RuCoGaGe in F-43m, Si substituting for Ga, 1 in 8
functional: r2SCAN+rVV10
energy of substitution: -0.06 eV

Y₃NiAl₃ in P1̄, no. 2, Co_Ni, 1 in 4
functional: DFT (LDA)
remark: doubtful: it includes the strain energy of another functional's geometry
energy of substitution: 0.21 eV

YTi₂Co₃ in P4/mmm, no. 123, Sc_Ti, 1 in 8
functional: PET-OMat-S (machine-learned potential)
energy of substitution: 0.27 eV

K2NiF4-type Sr₂RuO₄, Cl_O (next to 1 Ru), 1 in 20
functional: r2SCAN+rVV10
energy of substitution: 1.22 eV

zinc-blende ZnS in F-43m, Mg substituting for Zn, 1 in 16
functional: SevenNet-0 (machine-learned potential)
energy of substitution: -1.12 eV

chalcopyrite ZnSnP₂, Mg_Sn, 1 in 10
functional: DFT (r2SCAN)
energy of substitution: 0.77 eV

BeCdGe2As4 in I-4, Al substituting for Cd, 1 in 5
functional: DFT (r2SCAN)
energy of substitution: -0.20 eV

Ta₂Nb₂Ru in I4/mmm, no. 139, Sc_Ta, 1 in 10
functional: r2SCAN+SOC
remark: doubtful: it includes the strain energy of another functional's geometry
energy of substitution: 0.14 eV